Computed values

According to PBEsol, the (100) surface of CaPdBi (#62) (slab thickness = 14.8 Å) has a density of states within about 0.2 eV of the Fermi energy of 0.434 states/eV per atom.
According to LDA, the (100) surface of PdCuAsO (#129) (slab thickness = 3.9 Å) (remark: doubtful) has a density of states within about 0.2 eV of the Fermi energy of 0.545 states/eV per atom.